crystal, system, functional, shortest As(adsorbate)-In(surface) bond length [Å], largest adsorption-induced change in As-H bond length [Å]
"AsH3 adsorbed on fluorinated bixbyite In2O3(111), with 3.4 bridging F per nm²", "coverage 0.56 per nm², intact", r²SCAN+rVV10, 2.84, -0.019